DFT results

Calculations on Cs<sub>2</sub>O<sub>3</sub>Te (space group P6<sub>3</sub>) with PBE yield a magnetization M of 0.0 μ_B/atom.
Calculations on HgTiO3 (space group R-3c) with PBE yield a density of 8.38 g/cc, an energy relative to the most stable decomposition products of 122 meV atom⁻¹ and a cohesive energy per atom of 4.80 eV atom⁻¹.